GeIn4STe6 (space group P-3m1, #164) by r2SCAN+rVV10 => formation energy -0.33 eV/atom
CaCu2Mg2N6Si2Sr (space group C2, #5) by PBEsol => hole mass (harmonic mean over directions) 7.301 m_e
Al7Co5 (space group Amm2, #38) by MACE-MPA-0 (machine-learned potential) => formation energy -0.25 eV/atom
CI3F3Si (space group C2/m) by HSEsol => calculated band gap 3.52 eV